crystal & space group & system & theory & remark & surface energy σ [J/m^2] \\
\hline
VMn & Pm-3m & (110) surface, 4.1 Å film & GGA-PBE & doubtful & 2.98 \\
ScInGa2O6 & P-3m1 & (10-10) surface, 11.5 Å film & GGA-PBEsol & - & 1.03 \\